Computed values

[DFT (r2SCAN)] RuNb4P in #97: crystallographic density Dx = 8.50 g cm⁻³, energy above the lowest-energy combination of other phases = 87 meV/atom, E_coh per atom = 6.42 eV/atom, N(EF) = 0.84 per eV per atom
[hybrid DFT (HSE06)] As2Se2S in #12: calculated minimum direct band gap = 1.19 eV
[DFT (r2SCAN)] WTa2BC in #63: magnetization M = 0.0 Bohr magnetons per atom
[DFT (r2SCAN)] CoMn2Sb in #44: crystallographic density Dx = 7.96 g cm⁻³, E_coh per atom = 3.43 eV/atom, N(EF) = 0.57 per eV per atom
[DFT (r2SCAN)] Zr3PbO8 in #1: V/N = 12 Å³/atom
[hybrid DFT (HSE06)] AuO2H in #31: calculated E_gap = 3.2 eV
[r2SCAN+U] Ca4NiO5 in Immm: V/N = 13 Å³/atom
[DFT (r2SCAN)] Li2PdC2 in P-3m1: magnetization M = 0.0 Bohr magnetons per atom
[DFT (r2SCAN)] CoReP in #62: maximum local magnetic moment = 0.82 μB, Js = 0.32 T, Fermi-level spin polarization magnitude = 9 %, ferromagnetic stabilization energy relative to the lowest competing magnetic order = 16 meV per magnetic atom
[DFT (r2SCAN)] Os3LuB2 in #191: shear modulus G = 137.9 GPa, elastic modulus (E) = 355 GPa
[r2SCAN+rVV10] K4Ra2SnAs4 in P63: heat of formation = -0.8 eV/atom
[r2SCAN+rVV10] TlCuThTe3 in Cmcm: crystallographic density Dx = 7.69 g cm⁻³, energy above the lowest-energy combination of other phases = -10 meV/atom, E_coh per atom = 4.26 eV/atom
[DFT (PBE)] Ni8V in #139: magnetization M = 0.2 Bohr magnetons per atom
[r2SCAN+rVV10] U3ON2S3 in Pmmn (remark: the magnetic order is undecided): magnetization M = 0.4 Bohr magnetons per atom
[r2SCAN+U] Al2Mn3Ge3O12 in #230: heat of formation = -2.4 eV/atom
[LDA force theorem] CsCoFeO4 in P63, transition: Curie: paramagnetic Curie temperature θp (force theorem) = -1838 K, width of the magnon spectrum from force-theorem calculations = 475 meV